Calculated properties

HSE predicts that Be2Ge2P3Sb (C2) has an electron effective mass of 0.33 m_e.

r²SCAN gives Mg₂Bi₂S₄BrCl (Cm, monoclinic) an electron effective mass of 0.44 m_e.

GGA-PBEsol predicts that MgAg₂GeO₄ (I4̄, tetragonal) (remark: doubtful: the gap is so narrow that the bands may be inverted) has an electron effective mass of 0.24 m_e.

EV93 gives In₃Ga₃As₂P₄ (Pmm2, orthorhombic) an electron effective mass of 0.09 m_e.

GGA-PBEsol gives Na6OTe2 (Fm-3m) an electron effective mass of 0.14 m_e.

r²SCAN gives AuBr (I41/amd) (on the lattice of AuCl) (remark: doubtful) an electron effective mass of 0.15 m_e.

r²SCAN predicts that Ga2AlPAs2 (P3m1) has an electron effective mass of 0.09 m_e.

GGA-PBEsol predicts that LaBN₂ (R3̄m, rhombohedral) has an electron effective mass of 0.48 m_e.

LDA gives Cd3In3P3SeS2 (Cm) an electron effective mass of 0.05 m_e.

r²SCAN predicts that Al₅PAs₄ (R3m, rhombohedral) has an electron effective mass of 0.32 m_e.

r²SCAN predicts that Ba₂Ag₂Bi₂Se₅S (Pm, monoclinic) has an electron effective mass of 0.34 m_e.

mBJ gives CsLiZn₂P₂ (P3̄m1, trigonal) an electron effective mass of 0.50 m_e.

GGA-PBEsol gives Rb₂CdBr₄ (I4/mmm, tetragonal) an electron effective mass of 0.42 m_e.

r²SCAN gives ScGaAu2O6 (P2/m) (remark: doubtful) an electron effective mass of 4.29 m_e.

r²SCAN gives PbMg2S2Se (Cmc21) an electron effective mass of 0.48 m_e.

HISS predicts that CdHfN₂ (P3m1, trigonal) has an electron effective mass of 0.29 m_e.